Calculated properties

| Crystal | Space group | System | Theory | Remark | Result | experimental value |
|---|---|---|---|---|---|---|
| lutetium tantalum oxide (LuTaO4) | #119 | - | MACE-MPA-0 (machine-learned potential) | - | lowest optical phonon at the zone centre (negative if imaginary) 59.65 cm⁻¹ | - |
| beryllium magnesium oxide (BeMg3O4) | #8 | - | MACE-MPA-0 (machine-learned potential) | - | lowest optical phonon at the zone centre (negative if imaginary) -148.8 cm⁻¹ | - |
| BN | - | atomically thin sheet | PW91 | - | lowest optical phonon at the zone centre (negative if imaginary) 809.3 cm⁻¹ | - |
| TiSi | Cmmm | +1% uniaxial strain along [100] | DFT-LDA | - | lowest optical phonon at the zone centre (negative if imaginary) 145.8 cm⁻¹ | - |
| indium gallium arsenide (In2GaAs3) | #119 | in the In2GaSb3 lattice | DFT-LDA | - | lowest optical phonon at the zone centre (negative if imaginary) 54.97 cm⁻¹ | - |
| SnC2O6 | #21 | - | MACE-MPA-0 (machine-learned potential) | doubtful: it relaxed to a cell whose proportions differ from the given one's by over 8% | lowest optical phonon at the zone centre (negative if imaginary) -137.4 cm⁻¹ | - |
| Ca-Mg-Tl compound Ca6MgTl | #166 | - | SevenNet-l3i5 (machine-learned potential) | - | lowest optical phonon at the zone centre (negative if imaginary) 23.81 cm⁻¹ | - |
| molybdenum ruthenium nitride (Mo2RuN3) | #36 | - | MACE-MPA-0 (machine-learned potential) | - | lowest optical phonon at the zone centre (negative if imaginary) 59.45 cm⁻¹ | - |
| CdHgSSe | #156 | - | vdW-DF-cx | - | lowest optical phonon at the zone centre (negative if imaginary) 25.74 cm⁻¹ | - |
| A-type Y2O3 | - | - | DFT-LDA | - | lowest optical phonon at the zone centre (negative if imaginary) 145.6 cm⁻¹; mean electronic relative permittivity 4.510 | Y2O3 (Ia-3): electronic permittivity = 3.64 |
| hexagonal-diamond Ge | - | uniaxial strain ε = +0.5% along [11-20] | Tersoff (force field) | - | lowest optical phonon at the zone centre (negative if imaginary) 110.3 cm⁻¹ | - |
| SnGeO4 | #65 | shear strain of +5.4% between the [001] and [010] directions | GGA-PBE | - | lowest optical phonon at the zone centre (negative if imaginary) 88.76 cm⁻¹ | - |
| Cd2BiNTe6 | #157 | - | MACE-MPA-0 (machine-learned potential) | - | lowest optical phonon at the zone centre (negative if imaginary) 10.30 cm⁻¹ | - |
| tin silicide (SnSi5) | #119 | in the GeSi5 lattice | PET-OMat-S (machine-learned potential) | - | lowest optical phonon at the zone centre (negative if imaginary) 72.55 cm⁻¹ | - |
| Zn-Sn compound Zn5Sn | #155 | - | PET-OMAD-S (machine-learned potential) | - | lowest optical phonon at the zone centre (negative if imaginary) -25.66 cm⁻¹ | - |
| AlBNP | #160 | - | GGA-PBEsol | - | lowest optical phonon at the zone centre (negative if imaginary) 194.6 cm⁻¹ | - |